ωB97M-V/SMD//B3LYP-D4 gives the second transition state in the aqueous cleavage of the Si-C bond of Si(OSiH3)(OH)2-CH3 (a cluster model of a low-k organosilicate) by HF with H3O⁺ (3 further explicit waters, etchant at 1 mol/L, its parts already together, associative path; at this point: Si-C breaks and 2 H transfers) a Si-C Wiberg bond order (bond to the leaving group) of 0.46, an intrinsic atomic orbital charge on the central Si of 1.89 e and an intrinsic atomic orbital charge on the leaving C of -0.88 e.
rev-vdW-DF2 gives adsorbed NbCl<sub>5</sub> reacting with adsorbed H to give adsorbed NbCl<sub>4</sub> plus adsorbed HCl on the Si-terminated (10-12) surface of NbSi<sub>2</sub> precovered with 9.8 H per nm² (A = 1.53 nm²) (remark: this method missed its lab check on clean surfaces' barriers; the surface itself rearranges; the layer rearranges into a higher form than its reference, and a lower one may exist) an activation barrier from the separately adsorbed reactants of 1.69 eV and an energy of the transition state less that on the clean surface, both relative to the gas of 0.88 eV.
DFT (r2SCAN) predicts that a substitutional manganese impurity in Os [#194] has a Bader charge of Mn of 0.77 e, a magnetic moment of Mn of 2.75 μB, a relaxation volume of -1.3 Å³ and a shortest Mn-Os distance of 2.67 Å.
DFT (r2SCAN) gives Hf<sub>0.5</sub>Zr<sub>0.5</sub>O<sub>2</sub>:Ba (3.12 cat%) in the monoclinic P21/c phase with compensating V_O on 1.56% of sites (in-plane lattice fixed to the polar phase's (001) plane at -3% biaxial strain, most stable orientation of this phase, one Zr<sub>16</sub>Hf<sub>15</sub>BaO<sub>63</sub> special quasirandom structure) (remark: not checked against measurements) an energy relative to the polar Pca21 film of -30.8 meV per formula unit.
LAK on r2SCAN geometries predicts that a Zn atom (bonded to 5 O; 3.96 Å from the defect) at an O vacancy (charge 0; the missing O was bonded to 4 Zn; nearest metals Zn at 1.7 Å, Zn at 1.7 Å, Zn at 1.8 Å, Zn at 2.4 Å and Zn at 3.2 Å) in amorphous In-Zn oxide (In:Zn = 1:5) (remark: such values missed their lab check; a learned potential made the glass; the sign means little, as η is near 1) has a quadrupole coupling C_Q of ⁶⁷Zn of 21.8 MHz.
r2SCAN ΔSCF on r2SCAN+rVV10 geometries predicts that a surface O atom (bonded to H and 2 Sn; level with the adsorbate-free surface's top heavy atom) beside reacted acetic acid (split into C2H3O2 (on Sn) and H (on O)) on clean rutile-SnO<sub>2</sub>(110) slab (surface coverage 0.78 nm⁻²) (remark: its lab check passed, but had no case like this; other products may be lower) has a core-level O 1s binding energy (from the vacuum level of the adsorbate-free surface, calibrated to one measured line) of 538.72 eV, a core-level O 1s binding-energy shift (relative to the substrate's own line) of 1.78 eV, an initial-state part of the O 1s shift (relative to the substrate's own line) of 0.73 eV and a final-state (screening) part of the O 1s shift (relative to the substrate's own line) of 1.05 eV.
DFT (r2SCAN) gives an O atom (bonded to 2 Ga and 1 Zn; 3.08 Å from the defect) at an O vacancy (charge 0; the missing O was bonded to 3 Ga; nearest metals Ga at 1.4 Å, Ga at 1.9 Å, Ga at 2.7 Å, Zn at 3.2 Å and Ga at 3.5 Å) in a-GaZnO (Ga:Zn = 2:1) (remark: such values missed their lab check; a learned potential made the glass) a quadrupole coupling C_Q of ¹⁷O of 5.08 MHz and a field-gradient asymmetry η of 0.41.
PBEsol ΔSCF on r2SCAN+rVV10 geometries gives a C atom (bonded to 3 H and C; one of 3 alike) of intact adsorbed dicobalt hexacarbonyl tert-butylacetylene on bare Ge(100), with buckled dimers (p(2×2)) (coverage 0.78 per nm²) (remark: its lab check passed, but had no case like this; partly dissociated, with a bond stretched by over 18%) a core-level C 1s binding energy (from the vacuum level of the adsorbate-free surface, calibrated to one measured line) of 288.79 eV.
r2SCAN+rVV10 predicts that the band of the bend of CH bonded to two C (the 5th highest in wavenumber of 6 such; 3 modes per cell) at the reacting site after the step RuCp2 → Ru(C5H5)* + C5H5* on adsorbate-free Al(111) (simulation cell of 1.1 nm²) (remark: such values missed their lab check in r2SCAN+rVV10; the product may have lower forms) has a harmonic wavenumber of the band's lowest mode of 838 cm-1 and a harmonic wavenumber of the band's highest mode of 877 cm-1.
G0W0@ωB97X-D3(BJ)//ωB97X-D3(BJ) predicts that gaseous Se(NEtMe)(OH) (name: (ethylmethylamido)(hydroxo)selenium) has a binding energy of occupied level 7 (counted from the highest, with levels of like energy grouped) of 13.4 eV, a binding energy of occupied level 8 (counted from the highest, with levels of like energy grouped) of 14.1 eV, a binding energy of occupied level 9 (counted from the highest, with levels of like energy grouped) of 14.3 eV, a binding energy of occupied level 10 (counted from the highest, with levels of like energy grouped) of 15.3 eV, a binding energy of occupied level 11 (counted from the highest, with levels of like energy grouped) of 15.7 eV and a binding energy of occupied level 12 (counted from the highest, with levels of like energy grouped) of 16.2 eV.
DFT (r2SCAN) predicts that oxygen-site nitrogen in hexagonal La<sub>2</sub>O<sub>3</sub> [#164] (charge +4, at a 4-fold site of O, C1 but nearly Cs symmetry, local vibrational mode: the 2nd highest of 3, an asymmetric O-N-O stretch) (remark: its lab check passed, but had no case like this) has a harmonic wavenumber of 879 cm-1 and a harmonic wavenumber (¹⁵N in place of ¹⁴N at the defect's N) of 861 cm-1.
DD-PBE0 on HSE06 geometries predicts that a complex of an interstitial chromium atom and a substitutional gold impurity in Si (charge +1, spin 1, about C3v symmetry, nucleus: Si with 4 Si at 2.35 to 2.36 Å, 8.21 Å from the atom with the most spin, mean of 3 alike) (remark: may be spin-contaminated; the isotropic part lacks core polarization) has an isotropic ²⁹Si hyperfine coupling a of 5.49 MHz and an axial ²⁹Si hyperfine coupling b (A∥ = a + 2b) of 1.97 MHz.
r2SCAN with semicore states predicts that an O atom (bonded to 3 In at 2.07 to 2.11 Å) in a-InGaO (In:Ga = 2:1) (pristine, quenched model 6) (remark: such values missed their lab check; a learned potential made the glass) has a quadrupole coupling C_Q of ¹⁷O of 2.82 MHz.
RPBE//r2SCAN+rVV10 predicts that the etch step (*O)2SiF2 + HF(g) + MeOH(g) → (*O)SiF3 + *OH + CH3OH(g) (HF breaking the Si-O back bond, with MeOH as the proton's relay) on α-quartz SiO<sub>2</sub>(0001) surface with 9.7 geminal OH groups per nm² (in-plane cell area of 1.44 nm²) (remark: not checked against measurements; a better way to the gas may need less) has a desorption energy of the gaseous product of -0.08 eV.
DFT (r2SCAN) gives interstitial oxygen in amorphous indium gallium zinc oxide (In:Ga:Zn = 3:2:1) (relative to (1/2)O<sub>2</sub> with E<sub>F</sub> at the CB minimum, site whose relaxed q = 0 state is a peroxy group, bonds in Å: first O to Ga 1.88 and In 2.26, second O to In 2.10 and 2.24) (remark: a learned potential made the glass; not checked against measurements, and a related check on crystals missed; one site in one model) a formation energy (charge 0) of 0.68 eV and a formation energy (charge -2) of -0.87 eV.
PBEsol ΔSCF on r2SCAN+rVV10 geometries predicts that a surface Ga atom (bonded to 5 O; 1.7 Å below the adsorbate-free surface's top heavy atom) beside reacted AlMe3 (split into C2H6Al (on Ga and O) and CH3 (on Ga)) on beta-Ga<sub>2</sub>O<sub>3</sub> (010) (clean surface) (surface coverage 0.73 nm⁻²) (remark: its lab check passed, but had no case like this; the surface is metastable, as it has a lower form; other products may be lower) has a core-level Ga 2p3/2 binding-energy shift (relative to the substrate's own line) of 0.42 eV.